| compound | space group | method | volume [Å³/atom] |
|---|---|---|---|
| B1 In1 Sb2 | R3m, rhombohedral | DFT-PBEsol | 25.6 |